DFT results

Within r2SCAN, Ba4Bi2O(001) surface [I4mm] is found to have an E_surf of 0.3 J m⁻².
CaW2B6 [Immm] was studied in r2SCAN, where its bulk modulus B_0 equals 237 GPa.
YInTe3 [R3m] was studied in r2SCAN+rVV10, without spin-orbit coupling, over all directions, where its effective mass of electrons equals 0.40 m_0.
Within r2SCAN, Sr2SF2 [P-3m1] is found to have a modulus of elasticity in shear of 35 GPa and a Young's modulus of elasticity of 87 GPa.
Y3Pt4Ge6(100) surface [P2_1/m] was studied in r2SCAN, where its E_surf equals 1.2 J m⁻².
Within r2SCAN, CaCu10Zn2 [Fmmm] is found to have a λ⟨ω²⟩ (r2SCAN, with any SOC correction) of 76 meV², a logarithmic average phonon frequency ω_log in r2SCAN, including any spin-orbit correction of 14.0 meV and a μ₀H_c(0 K) of 0 mT.
Within r2SCAN with the gap of HSE06, with independent particles, SrGd2Se4 [I-42d] is found to have a k_film(365 nm) of 0.47 and a refractive index n of the film at 365 nm of 3.46.
Within r2SCAN+U, MgNb4VO12 [P1] is found to have a volume per atom of 12 Å³/atom.